DFT results

Task: estimate the harmonic transition-state theory on RPBE//rev-vdW-DF2 result for CH$_2$CH(ads) → CH$_2$C(ads) + H(ads) on RuAl(110) with mixed Al/Ru termination.
Answer: log10 k$_{fwd}$ (s⁻¹) at 200 °C 10.4, log10 k$_{fwd}$ (s⁻¹) at 300 °C 11.0, log10 k$_{fwd}$ (s⁻¹) at 400 °C 11.4 and log10 of the reverse rate constant in s⁻¹ at 300 °C, per site at unit coverages 6.5